At the ωB97M-V//ωB97X-D3(BJ) level, the gas-phase dissociative ionization e⁻ + CoCl2(py) → CoCl2 + pyridine⁺ + 2 e⁻ (py: pyridine) (remark: not checked against measurements) shows a thermodynamic threshold energy at 0 K of 10.41 eV.
At the PBE0-D3(BJ)//ωB97X-D3(BJ) level, the gas-phase dissociative ionization e⁻ + VO(OMe)3 → V(OMe)3 + O⁺ + 2 e⁻ (remark: not checked against measurements) shows a thermodynamic threshold energy at 0 K of 19.73 eV.
According to r²SCAN-D4//ωB97X-D3(BJ), the gas-phase DEA channel H2SO4 + e⁻ → SO2(OH) + OH⁻ (parent molecule: sulfuric acid) (remark: not checked against measurements) has a thermodynamic threshold energy at 0 K of 2.00 eV.
According to CCSD(T)//ωB97X-D3(BJ), the gas-phase EI fragmentation GaCl3(PH3) + e⁻ → [GaCl2(PH3)]⁺ + Cl + 2e⁻ (remark: not checked against measurements) has a thermodynamic threshold energy at 0 K of 11.06 eV.
According to r²SCAN-D4//ωB97X-D3(BJ), the CBr + Br⁻ channel of DEA to gaseous CBr2 (remark: not checked against measurements) has a thermodynamic threshold energy at 0 K of -0.55 eV.
At the B2GP-PLYP-D3(BJ)//ωB97X-D3(BJ) level, electron ionization of gaseous TaCl(OH) with neutral loss of TaCl to leave OH⁺ and 2 free electrons (remark: not checked against measurements; includes a large, rough spin-orbit shift; a ground state's spin is unsure; spin-contaminated) shows a thermodynamic threshold energy at 0 K of 18.61 eV.
At the ωB97M-V//ωB97X-D3(BJ) level, the gas-phase dissociative ionization e⁻ + Si(NMe2)2(OH) → Si(NMe2)2⁺ + OH + 2 e⁻ (remark: not checked against measurements) shows a thermodynamic threshold energy at 0 K of 10.88 eV.
At the CCSD(T)//ωB97X-D3(BJ) level, the gas-phase dissociative ionization e⁻ + BH(NH2) → B(NH2) + H⁺ + 2 e⁻ (remark: not checked against measurements) shows a thermodynamic threshold energy at 0 K of 16.49 eV.
According to r²SCAN-D4//ωB97X-D3(BJ), the gas-phase dissociative ionization e⁻ + GeH2(SMe2) → GeH2⁺ (as loosely held pieces) + Me2S + 2 e⁻ (remark: not checked against measurements) has a thermodynamic threshold energy at 0 K of 10.06 eV.
At the B2GP-PLYP-D3(BJ)//ωB97X-D3(BJ) level, the gas-phase dissociative ionization e⁻ + MgH(NHMe) → Mg(NHMe) + H⁺ + 2 e⁻ (remark: not checked against measurements) shows a thermodynamic threshold energy at 0 K of 16.44 eV.
At the B2GP-PLYP-D3(BJ)//ωB97X-D3(BJ) level, the gas-phase EI fragmentation HfCl(NH2) + e⁻ → [Hf(NH2)]⁺ + Cl + 2e⁻ (remark: not checked against measurements; the spin-orbit correction may lower a closed shell slightly too much) shows a thermodynamic threshold energy at 0 K of 11.52 eV.
According to ωB97M-V//ωB97X-D3(BJ), electron ionization of gaseous IrBr(CO)3 with neutral loss of IrBr(CO)2 to leave CO⁺ and 2 free electrons (remark: not checked against measurements) has a thermodynamic threshold energy at 0 K of 15.73 eV.
At the r²SCAN-D4//ωB97X-D3(BJ) level, the NbF4(OH2) + F⁻ channel of DEA to gaseous NbF5(OH2) (remark: not checked against measurements) shows a thermodynamic threshold energy at 0 K of 2.34 eV.
At the PBE0-D3(BJ)//ωB97X-D3(BJ) level, the gas-phase ion-pair formation e⁻ + CoF(CO)2 → CoF(CO)⁻ + CO⁺ + e⁻ (remark: not checked against measurements) shows a thermodynamic threshold energy at 0 K of 13.46 eV.
At the ωB97M-V//ωB97X-D3(BJ) level, the ion-pair process e⁻ + NiCl2(PH3) → [NiCl2]⁻ + [PH3]⁺ + e⁻ (gas phase) (remark: not checked against measurements) shows a thermodynamic threshold energy at 0 K of 7.65 eV.
At the r²SCAN-D4//ωB97X-D3(BJ) level, the gas-phase EI fragmentation SeOF4 + e⁻ → [SeF4]⁺ + O + 2e⁻ (remark: not checked against measurements) shows a thermodynamic threshold energy at 0 K of 14.14 eV.
At the B2GP-PLYP-D3(BJ)//ωB97X-D3(BJ) level, the gas-phase dissociative electron attachment e⁻ + IrMeF2 → IrMeF⁻ (rearranged) + F (remark: not checked against measurements; a ground state's spin is unsure) shows a thermodynamic threshold energy at 0 K of 1.97 eV.
At the PBE0-D3(BJ)//ωB97X-D3(BJ) level, gas-phase CF3CH2OCF2⁺ production via e⁻ + CF3CH2OCF2CHF2 → CF3CH2OCF2⁺ + CHF2 + 2e⁻ (parent molecule: 1,1,2,2-tetrafluoroethyl 2,2,2-trifluoroethyl ether) shows a thermodynamic threshold energy at 0 K of 11.41 eV.
According to CCSD(T)//ωB97X-D3(BJ), the ionizing collision of an electron with a free Cl2O molecule producing ClO + Cl⁺ + 2e (remark: not checked against measurements) has a thermodynamic threshold energy at 0 K of 14.33 eV.
At the PBE0-D3(BJ)//ωB97X-D3(BJ) level, the I-loss channel forming GeBr2⁻ in DEA to gaseous GeBr2I (remark: not checked against measurements) shows a thermodynamic threshold energy at 0 K of -0.61 eV.
At the r²SCAN-D4//ωB97X-D3(BJ) level, the gas-phase dissociative electron attachment e⁻ + Ru(allyl)I(CO)2 → Ru(allyl)I(CO)⁻ + CO (remark: not checked against measurements) shows a thermodynamic threshold energy at 0 K of -0.32 eV.
At the PBE0-D3(BJ)//ωB97X-D3(BJ) level, the reaction CS2(g) + e⁻ → CS⁺(g) + S⁻(g) + e⁻ (remark: not checked against measurements) shows a thermodynamic threshold energy at 0 K of 14.15 eV.
According to r²SCAN-D4//ωB97X-D3(BJ), the SnOBr + Br⁻ channel of DEA to gaseous SnOBr2 (remark: not checked against measurements) has a thermodynamic threshold energy at 0 K of -0.92 eV.
According to r²SCAN-D4//ωB97X-D3(BJ), the gas-phase dissociative ionization e⁻ + AlH2(OtBu) → AlH(OtBu)⁺ (rearranged) + H + 2 e⁻ (remark: not checked against measurements) has a thermodynamic threshold energy at 0 K of 10.06 eV.
According to PBE0-D3(BJ)//ωB97X-D3(BJ), the gas-phase ion-pair formation e⁻ + SiCl2(OSiMe3) → SiCl(OSiMe3)⁺ + Cl⁻ + e⁻ (remark: not checked against measurements) has a thermodynamic threshold energy at 0 K of 7.97 eV.
At the CCSD(T)//ωB97X-D3(BJ) level, the gas-phase DEA channel SbH2(SH) + e⁻ → SbH2 + SH⁻ (remark: not checked against measurements) shows a thermodynamic threshold energy at 0 K of 0.22 eV.
At the ωB97M-V//ωB97X-D3(BJ) level, the gas-phase dissociative electron attachment e⁻ + C6H5Br → C6H4Br⁻ (SMILES Brc1[c]cccc1) + H (parent molecule: bromobenzene) (remark: not checked against measurements) shows a thermodynamic threshold energy at 0 K of 3.05 eV.
At the ωB97M-V//ωB97X-D3(BJ) level, the AlH2 + Cl⁻ channel of DEA to gaseous AlH2Cl (remark: not checked against measurements) shows a thermodynamic threshold energy at 0 K of 1.63 eV.
At the PBE0-D3(BJ)//ωB97X-D3(BJ) level, the gas-phase dissociative ionization e⁻ + Sn(vinyl)2 → Sn(vinyl) + C2H3⁺ + 2 e⁻ (remark: not checked against measurements) shows a thermodynamic threshold energy at 0 K of 11.42 eV.
At the r²SCAN-D4//ωB97X-D3(BJ) level, the gas-phase ion-pair formation e⁻ + Zn(NHtBu) → Zn⁺ + NHtBu⁻ + e⁻ (remark: not checked against measurements) shows a thermodynamic threshold energy at 0 K of 9.65 eV.
According to ωB97M-V//ωB97X-D3(BJ), the gas-phase ion-pair formation e⁻ + SiHF → SiF⁺ + H⁻ + e⁻ (remark: not checked against measurements) has a thermodynamic threshold energy at 0 K of 9.58 eV.
At the PBE0-D3(BJ)//ωB97X-D3(BJ) level, the gas-phase EI fragmentation CrOCl4 + e⁻ → [CrCl4]⁺ + O + 2e⁻ (remark: not checked against measurements) shows a thermodynamic threshold energy at 0 K of 12.28 eV.